Computed values

## ZnInGaO4 (#160), S interstitial
the study of a defect in DD-RSH-CAM (with r2SCAN's lattice and size correction) results
defect's donor level by DD-RSH-CAM, below the conduction-band bottom: 1.11 eV
defect's deepest level by DD-RSH-CAM, from the nearer band edge: 1.71 eV